gaseous MnCpF, name: (cyclopentadienyl)fluoromanganese by ωB97M-V//ωB97X-D3(BJ) (remark: not checked against measurements; a ground state's spin is unsure; the ion may have a lower form) → adiabatic electron affinity E$_{ea}$ 0.15 eV, vertical detachment energy of the anion 1.31 eV
gaseous BH(NHtBu), name: (tert-butylamido)hydridoboron by ωB97M-V//ωB97X-D3(BJ) (remark: not checked against measurements; the ion is at best metastable) → adiabatic electron affinity E$_{ea}$ -0.01 eV
gaseous SiCl(NMe3), name: chloro(trimethylamine)silicon by ωB97M-V//ωB97X-D3(BJ) (remark: not checked against measurements) → AEA to a weakly bound anionic complex of fragments 0.17 eV
gaseous GaH3(NH3), name: amminetrihydridogallium by CCSD(T)//ωB97X-D3(BJ) (remark: not checked against measurements; the ion is at best metastable; a dipole-bound anion wouldn't show in this basis) → AEA to a weakly bound anionic complex of fragments -0.32 eV
gaseous TaO(OMe)3, name: trimethoxooxotantalum by B2GP-PLYP-D3(BJ)//ωB97X-D3(BJ) (remark: not checked against measurements; the ion is at best metastable) → adiabatic electron affinity E$_{ea}$ -0.38 eV, vertical detachment energy of the anion 1.18 eV
gaseous HfCl(NH3), name: amminechlorohafnium by PBE0-D3(BJ)//ωB97X-D3(BJ) (remark: not checked against measurements; a ground state's spin is unsure; more diffuse functions might bind the anion more) → adiabatic electron affinity E$_{ea}$ 0.28 eV, vertical detachment energy of the anion 0.28 eV
gaseous Li(OH), name: hydroxolithium by PBE0-D3(BJ)//ωB97X-D3(BJ) (remark: not checked against measurements; more diffuse functions might bind the anion more) → adiabatic electron affinity E$_{ea}$ 0.32 eV, vertical detachment energy of the anion 0.32 eV
gaseous PPhCl, name: chloro(phenyl)phosphorus by ωB97M-V//ωB97X-D3(BJ) (remark: not checked against measurements) → adiabatic electron affinity E$_{ea}$ 1.63 eV
gaseous As4, name: tetraarsenic by PBE0-D3(BJ)//ωB97X-D3(BJ) (remark: not checked against measurements) → adiabatic electron affinity E$_{ea}$ 0.40 eV, vertical detachment energy of the anion 1.37 eV
gaseous Ir(MeCp)(cod), name: (1,5-cyclooctadiene)(methylcyclopentadienyl)iridium by PBE0-D3(BJ)//ωB97X-D3(BJ) (remark: not checked against measurements; the ion is at best metastable) → adiabatic electron affinity E$_{ea}$ -0.72 eV, vertical detachment energy of the anion 0.30 eV
gaseous Te(SiMe3)2, name: bis(trimethylsilyl)tellurium by B2GP-PLYP-D3(BJ)//ωB97X-D3(BJ) (remark: not checked against measurements; the ion is at best metastable) → adiabatic electron affinity E$_{ea}$ -0.41 eV, vertical detachment energy of the anion 1.32 eV
gaseous SiH2Et, name: ethyldihydridosilicon by B2GP-PLYP-D3(BJ)//ωB97X-D3(BJ) → adiabatic electron affinity E$_{ea}$ 1.08 eV
gaseous Si(iBu)Cl3, name: trichloro(isobutyl)silane by PBE0-D3(BJ)//ωB97X-D3(BJ) (remark: this method's mean absolute error is over its lab check's limit) → adiabatic electron affinity E$_{ea}$ 0.40 eV
gaseous Sn(vinyl)4, name: tetravinyltin by PBE0-D3(BJ)//ωB97X-D3(BJ) (remark: not checked against measurements; the ion is at best metastable) → adiabatic electron affinity E$_{ea}$ -0.27 eV, vertical detachment energy of the anion 0.91 eV
gaseous GeH(thf), name: hydrido(tetrahydrofuran)germanium by ωB97M-V//ωB97X-D3(BJ) (remark: not checked against measurements) → AEA to a weakly bound anionic complex of fragments 0.70 eV
gaseous Mo(O2CH), name: (formato)molybdenum by B2GP-PLYP-D3(BJ)//ωB97X-D3(BJ) (remark: not checked against measurements; a ground state's spin is unsure) → adiabatic electron affinity E$_{ea}$ 0.96 eV, vertical detachment energy of the anion 1.44 eV